DFT results

Calculations on triclinic ordered Hf₀.₂₅Zr₀.₇₅O₂ (space group P1̄) with HSE06 yield a calculated minimum direct band gap of 5.34 eV.
Calculations on orthorhombic ZrSn₂O₆ (space group Pbcn) with HSE06 yield a calculated minimum direct band gap of 4.32 eV and a calculated Eg (with SOC) of 4.32 eV.
With PBEsol, we obtain for rhombohedral Li₆BaCd₂O₆ (space group R3̄) a calculated minimum direct band gap of 2.51 eV.
Calculations on monoclinic Ge₇PoO₁₆ (space group P2) with HSE06 yield a calculated minimum direct band gap of 4.58 eV, a density ρ of 4.12 g/cm³ and an energy above the convex hull of competing phases of 73 meV/atom.
Calculations on triclinic LaAlBr₆ (space group P1̄) with HSE06 yield a calculated minimum direct band gap of 5.13 eV.
Calculations on NbS3-I (space group P-1) with HSE06 yield a calculated minimum direct band gap of 1.40 eV. In the lab, NbS3 (type II, P21/m) shows a band gap of 0.38 eV (Peierls gap 2Δ of the charge-density-wave state).
Calculations on rhombohedral Sb₈O₉ (space group R3m) with r2SCAN+rVV10 yield a calculated minimum direct band gap of 2.43 eV.
With HSE06, we obtain for cubic Ba₂BiScO₆ (space group Fm3̄m) a calculated minimum direct band gap of 3.49 eV.
Calculations on triclinic SnTa₂O₆ (space group P1̄) with HSE06 yield a calculated minimum direct band gap of 3.82 eV.
Calculations on monoclinic MgGa₂Te₄ (space group Pc) with HSE06 yield a calculated minimum direct band gap of 2.33 eV and a calculated Eg (with SOC) of 1.85 eV.
With HSE06, we obtain for monoclinic ordered Cd₀.₅Zn₀.₅P₂ (space group P2₁/c) a calculated minimum direct band gap of 1.52 eV and a calculated Eg (with SOC) of 1.52 eV.
With HSE06, we obtain for monoclinic Na₅Au₃Hf₄O₁₂ (space group C2/m) a calculated minimum direct band gap of 3.39 eV and a calculated Eg (with SOC) of 3.17 eV.
With HSE06, we obtain for Li3CaLuSiN4 (space group P21/m) a calculated minimum direct band gap of 3.70 eV and a calculated Eg (with SOC) of 3.25 eV.
Calculations on CsNaTe (space group P4/nmm) with HSEsol yield a calculated minimum direct band gap of 2.93 eV, a calculated Eg (with SOC) of 2.55 eV, a density ρ of 4.02 g/cm³ and an energy above the convex hull of competing phases of -47 meV/atom.
With HSE06, we obtain for Ca3Si2O7 (space group P21/c) a calculated minimum direct band gap of 6.17 eV.
With HSE06, we obtain for cubic ordered Hg₀.₂₅Cd₀.₇₅S (space group P4̄3m) a calculated minimum direct band gap of 1.66 eV and a calculated Eg (with SOC) of 1.65 eV.